Simulation summary

Compound; Symmetry; System; Functional; Result
rhombohedral ScKS2; R-3m, No. 166; -; r2SCAN; "stiffness matrix element C11 107 GPa; stiffness matrix element C12 29.5 GPa; stiffness matrix element C13 28.4 GPa; stiffness matrix element C33 97.1 GPa; stiffness matrix element C44 33.8 GPa; stiffness matrix element C14 10.8 GPa"
monoclinic Au3GeP7; P21/m, No. 11; -; r2SCAN; density of electronic states at εF 0.074 per eV per atom
rhombohedral WBi6O12; R-3, No. 148; -; r2SCAN; "valence-band hole effective mass within the ab plane 0.90 m_0; m*h,∥c 3.5 m_0"
rhombohedral Mo6MgS8; R-3, No. 148; -; r2SCAN; "molybdenum 4d density of states at the Fermi energy per eV per molybdenum atom 1.02; sulfur 3p density of states at the Fermi energy per eV per sulfur atom 0.32"
orthorhombic ZrSc3N4; Cmmm, No. 65; -; r2SCAN; "volume-normalised absorption cross-section of a small spherical particle in water over 400–700 nm 4.1 μm²/μm³; volume-normalised absorption cross-section of a small spherical particle in water over 700–1350 nm 34 μm²/μm³"
monoclinic sodium hexafluoronickelate(III); P21/c, No. 14; -; r²SCAN+U; "bulk/shear modulus ratio 2.01; longitudinal elastic wave velocity (vl) 5.22 km/s; transverse wave speed cT 2.85 km/s; Debye sound velocity vD 3.18 km/s; Debye temperature TD 413 K; glass limit of κ_lat 1.2 W m⁻¹ K⁻¹"
orthorhombic Hf5Sb3; Pnma, No. 62; Mössbauer hyperfine parameters of 121Sb; r2SCAN; average isomer shift relative to InSb 2.39 mm/s
tetragonal TaCu2LaBa2O8; P4/mmm, No. 123; -; r2SCAN; "mean atoms-in-molecules (AIM) basin volume for Ba 21.8 Å^3; mean atoms-in-molecules (AIM) basin volume for La 17.1 Å^3; mean atoms-in-molecules (AIM) basin volume for Cu 10.3 Å^3; mean atoms-in-molecules (AIM) basin volume for Ta 8.7 Å^3; mean atoms-in-molecules (AIM) basin volume for O 12.5 Å^3"
monoclinic Ag2KBr4; C2/c, No. 15; -; r²SCAN+rVV10; "Ag–Br nearest-neighbor distance 2.60 Å; K–Br nearest-neighbor distance 3.23 Å"
orthorhombic Al4Ni3Mn; Pmmm, No. 47; -; r2SCAN; "manganese 3d density of states at the Fermi energy per eV per manganese atom 0.79; nickel 3d density of states at the Fermi energy per eV per nickel atom 0.43; aluminum 3p density of states at the Fermi energy per eV per aluminum atom 0.21"
monoclinic Pu2ThCs3Se6; C2/m, No. 12; -; r²SCAN+rVV10; "EFG tensor eigenvalue Vzz for Th 10.1 ×10²¹ V/m²; quadrupole asymmetry parameter for thorium 0.16; abs(CQ) for Th 760 MHz; highest Th NQR frequency 227 MHz"
tetragonal Ga4V5; I4/mmm, No. 139; -; r2SCAN; "EFG tensor eigenvalue Vzz for Ga -4.00 ×10²¹ V/m²; quadrupole asymmetry parameter for gallium 0.64; abs(CQ) for Ga 16.5 MHz; highest Ga NQR frequency 8.80 MHz"